HfZrO<sub>4</sub> (HZO) [Pc], germanium incorporated on the hafnium sublattice, net spin 0 μB at charge 0 and 1 μB at charge -1
functional: HSE06
remark: one charge is never the lowest (negative U); the host also self-traps holes; such energies were too low in their lab check
photon energy of vertical emission on hole capture at charge -1, if radiative: 2.34 eV

alpha-quartz silica [P3<sub>2</sub>21], vacancy–fluorine complex (Va<sub>O</sub>–F<sub>O</sub>), net spin 0 μB at charge +1 and 1 μB at charge 0
functional: DD-r2SCAN
remark: such values missed their lab check
vertical emission energy for radiative electron capture at charge state +1: 1.26 eV
vertical photoionisation energy for electron release from charge state 0: 6.09 eV
photon energy of vertical emission on hole capture at charge 0, if radiative: 4.49 eV
vertical absorption energy for exciting a valence band electron to the defect at charge +1: 9.32 eV

monoclinic HfO2 [P21/c], Nb on Hf's site next to interstitial H, net spin 1 μB at charge -1 and 2 μB at charge -2, in a metastable form at charge -1
functional: r²SCAN
remark: the pair isn't bound at some charges; the host also self-traps holes; such energies were too low in their lab check
photon energy of vertical emission on hole capture at charge -2, if radiative: 3.09 eV

β-Si3N4 [P63/m], Ti on Si's site next to a vacancy of N, on the N site with 3 Si neighbours at a mean 1.74 Å, net spin 1 μB at charge -2 and 2 μB at charge -3
functional: DD-r2SCAN
remark: the spin is unsure; such values missed their lab check
vertical emission energy for radiative electron capture at charge state -2: 0.19 eV
vertical photoionisation energy for electron release from charge state -3: 1.54 eV
photon energy of vertical emission on hole capture at charge -3, if radiative: 5.41 eV
vertical absorption energy for exciting a valence band electron to the defect at charge -2: 6.76 eV